Computed values

When Si$_2$H$_6$(ads) → 2 SiH$_3$(ads) on Mo(110) with 7.1 preadsorbed F atoms per nm² (surface cell area 1.12 nm²) is calculated with RPBE//rev-vdW-DF2 (remark: the layer rearranges into a higher form than its reference, and a lower one may exist; further bonds break past the saddle), the apparent activation barrier, referenced to the gas-phase reactant is -0.86 eV. When the reaction AlH3(N(CH3)3)* → AlH3* + N(CH3)3* on Ir(111) precovered with 11.6 F per nm² (surface cell area 1.03 nm²) is calculated with optB88-vdW//rev-vdW-DF2 (remark: the same calculation in rev-vdW-DF2 missed its lab check on clean surfaces' barriers; only an estimate, as no saddle converged), the apparent activation barrier, referenced to the gas-phase reactant is -3.66 eV. When the reaction Ru(PhEt)(chd)* → Ru(chd)* + PhEt* on Ru(0001) precovered with 10.1 H per nm² (1.59 nm² cell, PhEt: ethylbenzene, chd: 1,3-cyclohexadiene) is calculated with RPBE//rev-vdW-DF2 (remark: the search may have missed a lower arrangement of the layer; the path may rise further; any barrier to entering the layer is left out; only an estimate, as no saddle converged), the apparent activation barrier, referenced to the gas-phase reactant is 2.28 eV. When the reaction TiCpCl3* → TiCl3* + (Cp)* on Si-terminated C54-TiSi2(111) precovered with 8.8 Cl per nm² (1.36 nm² cell) is calculated with rev-vdW-DF2 (remark: this method missed its lab check on clean surfaces' barriers; the surface itself rearranges; counts from the reactant's rearranged layer; the top may be too high, as its layer is in a higher form than the reactant's; the search may have missed a lower arrangement of the layer; may include a further rebuilding of the surface; a lower path may have been missed; only an estimate, as no saddle converged), the apparent activation barrier, referenced to the gas-phase reactant is 3.22 eV. We ran RPBE//rev-vdW-DF2 on the reaction Rh(cod)(Cp)* → Rh(cyclo[CCHCHCHCH])(cod)* + H* on Rh(111) precovered with 3.8 NH per nm² (1.57 nm² cell, cod: 1,5-cyclooctadiene) (remark: any barrier to entering the layer is left out) and found that its apparent activation barrier, referenced to the gas-phase reactant is 1.09 eV.